{"compound": "SrAg2Al2", "space_group": "I4/mmm", "method": "r2SCAN+SOC", "remark": "doubtful: it includes the strain energy of another functional's geometry", "formation energy per atom [eV/atom]": -0.25}
{"compound": "BaYPt2P2 (11-20) surface", "space_group": "P-3m1", "system": "film thickness 10.3 Å", "method": "r2SCAN+D3(BJ)-ATM+SOC", "surface energy per unit area [J/m²]": 1.34}
{"compound": "AuSb", "space_group": "R-3m", "method": "hybrid DFT (HSE06)", "density of states within about 0.4 eV of the Fermi energy [states/eV per atom]": 0.372}
{"compound": "Sc2HfIn3", "space_group": "P4/mmm", "system": "(101) surface, 12.2 Å film", "method": "hybrid DFT (HSE06)", "remark": "doubtful: it includes the strain energy of another functional's geometry", "surface energy per unit area [J/m²]": 1.33}
{"compound": "Sr2Rh2GeSi", "space_group": "P4mm", "system": "v(Rh)[0] defect, 24-atom cell, chemical potentials of the pure elements", "method": "hybrid DFT (HSE06)", "remark": "doubtful: it includes the strain energy of another functional's geometry", "formation energy E_f [eV]": 3.00}
{"compound": "MgHg3S3Se (11-20) surface", "space_group": "R3m", "system": "film thickness 10.4 Å", "method": "PET-MAD-S 1.6 (machine-learned potential)", "surface energy per unit area [J/m²]": 0.31}
{"compound": "Pt9Zn2Sn", "space_group": "P4/mmm", "system": "neutral Zn vacancy, 24-atom cell", "method": "DFT-PBEsol", "density of states within about 0.4 eV of the Fermi energy [states/eV per atom]": 0.743}
{"compound": "Ta5Ga3", "system": "(100) film, ca. 10 Å thick, outermost gallium exchanged for indium", "method": "hybrid DFT (HSE06)", "calculated band gap [eV]": 0.00}